Calculated properties

When the (001) facet of strontium oxide (SrO2) in Immm (9.7 Å film) is calculated with HSE, the calculated lowest direct band-gap energy E_dir is 3.682 eV.
When the (100) surface of Co3PtPd2 in C2/m (5.5 Å film) is calculated with HSE12s, the calculated E_gap is 0.00 eV.
We ran HSE06+D3 on a two-dimensional crystal of TeAsI in P21/m (3 layers) and found that its average nearest-neighbour interatomic distance is 2.800 Å, its geometric thickness (center to center of the outermost atoms) is 17.83 Å and its average layer spacing d_avg is 7.008 Å.
We ran GGA-PBEsol on a V_O[0] center (6-fold site) in barium lead ruthenium oxide (Ba2PbRuO6) in I4/m (30-atom cell, from the pure elements) and found that its defect formation enthalpy ΔH_f is 2.02 eV.
We ran HSE on a Mo_Ir center in L10 NbIr (1 in 16) and found that its electronic DOS in a window of about ±0.4 eV centered on the Fermi energy is 0.609 states/eV per atom.
When the (110) facet of zirconium titanium vanadium nitride (Zr2Ti2VN5) in I4mm (8.7 Å film) is calculated with r²SCAN, the electron work function is 2.39 eV.
We ran GGA-PBEsol on a (10-10) thin film of Mg3Sc3Pd2Au intermetallic (about 12 Å thick (on the ordered crystal's own axes), with In for the outermost Mg) and found that its electronic DOS in a window of about ±0.2 eV centered on the Fermi energy is 0.817 states/eV per atom.
When LuHOSe in P21/m is calculated with AM05 (remark: doubtful), the m_h* (harmonic average over directions) is 0.716 mₑ.
We ran GFN1-xTB (tight binding) on a V_Cu[0] center in zirconium copper sulfide (Zr2CuS4) in I41/amd (28-atom cell) and found that its electronic DOS in a window of about ±0.4 eV centered on the Fermi energy is 1.705 states/eV per atom.
We ran r²SCAN on TiNb4 intermetallic in C2/m and found that its mean atomic volume is 17.8 Å^3/atom.
When a Mg_Al center (site 2 of 5) in In3Al5N6P2 in P3m1 (1 in 15) is calculated with mBEEF, the electronic DOS in a window of about ±0.4 eV centered on the Fermi energy is 0.071 states/eV per atom.
When In substituting for Sc in ScSb3S6 in P21/m (1 in 4) is calculated with vdW-DF (remark: doubtful: it includes the strain energy of another functional's geometry), the substitution energy E_sub is 4.20 eV.
We ran DFT-LDA on S substituting for Se in a sheet of Si2Se (1 in 16) (remark: doubtful: it includes the strain energy of another functional's geometry) and found that its substitution energy E_sub is -0.42 eV.
We ran r²SCAN on Sc8SnBi3 intermetallic in I4mm and found that its mean atomic volume is 24.4 Å^3/atom.
We ran GGA-PBEsol on V4Pd3AuNi16 intermetallic in P-43m (remark: doubtful: the average over energy may be far from the value at the Fermi level itself, and can even change the other way) and found that its electronic DOS in a window of about ±0.4 eV centered on the Fermi energy is 1.011 states/eV per atom.
We ran r2SCAN+D3(BJ) on a Rh_Hf center in CdI2-type HfTe2 (1 in 9) and found that its substitution energy E_sub is 2.27 eV.
We ran PBEsol+SOC on Ni4Au3 in I4/mmm and found that its magnetic moment per atom is 0.28 Bohr magnetons per atom.
We ran WC+SOC on Mg4Te3S in Amm2 and found that its m_h* (harmonic average over directions) is 0.433 mₑ.
When a v_C[0] center (next to 1 Nb, 3 Ta and 2 V) in vanadium tantalum niobium carbide (VTa2NbC4) in I-4m2 (32-atom cell) is calculated with r²SCAN, the electronic DOS in a window of about ±0.4 eV centered on the Fermi energy is 0.426 states/eV per atom.
When a Pt_Cu center (site 1 of 2) in Ti8MnCu3 intermetallic in P4/mmm (1 in 12) is calculated with r²SCAN, the electronic DOS in a window of about ±0.4 eV centered on the Fermi energy is 0.945 states/eV per atom.
We ran r2SCAN+D3(BJ) on the (001) facet of scandium zinc nitride (Sc2ZnN) in Cmcm (6.6 Å film) and found that its electronic DOS in a window of about ±0.2 eV centered on the Fermi energy is 0.809 states/eV per atom.
When Sc8Fe3RuPd4 intermetallic in I4/mmm is calculated with GGA-PBEsol (remark: doubtful), the electronic DOS in a window of about ±0.4 eV centered on the Fermi energy is 0.467 states/eV per atom.
We ran r2SCAN+D3(BJ) on a neutral W vacancy (site 1 of 3) in VW3Se8 in Pmm2 (24-atom cell) and found that its average outward displacement of the defect's nearest neighbors is 0.031 Å and its greatest distance moved by any host atom is 0.141 Å.
When a Ti_Zr center (site 2 of 2) in zirconium niobium tungsten carbide (Zr2Nb2WC5) in Cm (1 in 6) is calculated with HSE12, the electronic DOS in a window of about ±0.4 eV centered on the Fermi energy is 0.221 states/eV per atom.
When the HfGeN2O(010) surface in Cc (9.3 Å film) is calculated with DFT-LDA (remark: doubtful: the cells may differ in a second way, such as a distortion that only some of them made, so their differences needn't come from the stated change), the conduction band minimum below the vacuum level is 2.80 eV.
We ran DFT-LDA on N substituting for O in Ag2AsOF5 in Imm2 (1 in 4) and found that its net spin magnetization integrated over the cell is 1 μ_B and its maximum site-projected spin moment is 0.845 μ_B.
We ran r²SCAN on a V_Si[0] center (site 4 of 6) in NbSi3C4 in Pm (32-atom cell, from the pure elements) and found that its defect formation enthalpy ΔH_f is 4.00 eV.
When Sc3Ni4Ge4 in Immm is calculated with HSE, the electronic DOS in a window of about ±0.4 eV centered on the Fermi energy is 0.341 states/eV per atom.
We ran r2SCAN+SOC on the (100) surface of CaZn2GaSi in I-4m2 (8.0 Å film) (remark: doubtful) and found that its electronic DOS in a window of about ±0.2 eV centered on the Fermi energy is 0.278 states/eV per atom.
We ran CHGNet 0.3.0 (machine-learned potential) on the (101) surface of Hf3Si2 in P4/mbm (8.0 Å film) and found that its surface energy per unit area is 1.61 J/m^2.
When the (001) facet of ZrIr intermetallic in Cmcm (4.3 Å film) is calculated with HSE, the calculated E_gap is 0.00 eV.
We ran GGA-PBEsol on Na substituting for Mg in wolframite-type MgWO4 in P2/c (1 in 4) and found that its net spin magnetization integrated over the cell is 1 μ_B and its maximum site-projected spin moment is 0.113 μ_B.